Computed values

With transition-state theory on optB88-vdW//r²SCAN+rVV10, we obtain for the reaction Mo(cht)(CO)3 → Mo(cht)(CO)2* + CO (Mo(cht)(CO)3 = tricarbonyl(cycloheptatriene)molybdenum) at a full inhibitor layer of bis(dimethylamino)dimethylsilane (bound by SiMe2(NMe2)2 + H* → SiC4H12N* + C2H7N; 2.1 per nm²), less one molecule per cell, on amorphous SiO2 with 4.1 OH/nm² (supercell area 1.45 nm², p_gas = 10 Pa) (remark: not checked against measurements; a lower path may exist; an unconfirmed saddle; one patch of a glass that a learned potential made; the reference layer relaxed to a lower form; the separated products may be too high; the slab has a lower form; with estimated vibrations) a common logarithm of the net per-site reaction rate in s⁻¹ at 150 °C, competition from other reactions ignored of -12.5, a common logarithm of the net per-site reaction rate in s⁻¹ at 250 °C, competition from other reactions ignored of -9.9 and a common logarithm of the net per-site reaction rate in s⁻¹ at 350 °C, competition from other reactions ignored of -8.2.
Calculations on the reaction [C6H17N2Si]* + Ta(NMe2)5 → NMe2* + [C6H17N2Si]Ta(NMe2)4* (Ta(NMe2)5 = pentakis(dimethylamido)tantalum) at a full inhibitor layer of bis(dimethylamino)dimethylsilane (bound by SiMe2(NMe2)2 → SiC6H17N2* + ½ H2; 1.9 per nm²) on bare Ru(0001) (1.57 nm² cell, gas at 10 Pa) with transition-state theory on r²SCAN+rVV10 (remark: not checked against measurements; from a constrained structure, not a true saddle; the final products' energy is unknown; with estimated vibrations) yield a common logarithm of the net per-site reaction rate in s⁻¹ at 150 °C, competition from other reactions ignored of -37.6, a common logarithm of the net per-site reaction rate in s⁻¹ at 250 °C, competition from other reactions ignored of -31.7 and a common logarithm of the net per-site reaction rate in s⁻¹ at 350 °C, competition from other reactions ignored of -27.7.
With transition-state theory on rev-vdW-DF2//r²SCAN+rVV10, we obtain for the reaction N-H* + HfCp(NMe2)3 → N-Hf(C5H5)(NMe2)2* + HNMe2 (HfCp(NMe2)3 = (cyclopentadienyl)tris(dimethylamido)hafnium) at a full inhibitor layer of trichloro(propyl)silane (bound by Si(nPr)Cl3 + H* → SiC3H7Cl2* + HCl; 2.6 per nm²) on amorphous Si3N4 with 4.3 NH2 and 4.3 NH per nm² (1.16 nm² cell, gas at 10 Pa) (remark: not checked against measurements; from a constrained structure, not a true saddle; its edge-sharing tetrahedra may be unusually reactive; one patch of a glass that a learned potential made; the final products' energy is unknown; the slab has a lower form; with estimated vibrations) a common logarithm of the net per-site reaction rate in s⁻¹ at 150 °C, competition from other reactions ignored of -38.7, a common logarithm of the net per-site reaction rate in s⁻¹ at 250 °C, competition from other reactions ignored of -32.2 and a common logarithm of the net per-site reaction rate in s⁻¹ at 350 °C, competition from other reactions ignored of -27.7.